Within HSE06, V_O defect in amorphous InGaZnO₄ (O site with 2 Ga + 1 Zn neighbours, averaged over 7 sites) (remark: a learned potential made the glass; not checked against measurements) is found to have a lowest single-hop migration barrier of the vacancy in charge state +2 of 0.84 eV. Within r2SCAN+rVV10, SiH₂I₂ on α-cristobalite SiO₂ (101) with 4.9 CH₃ groups bonded to Si per square nanometre (adsorbed without dissociation, 0.61/nm²) is found to have a closest nonbonded contact between adsorbate I and surface H of 3.06 Å, a largest change in I–Si bond distance upon adsorption of 0.008 Å and a largest change in Si–H bond distance upon adsorption of 0.001 Å.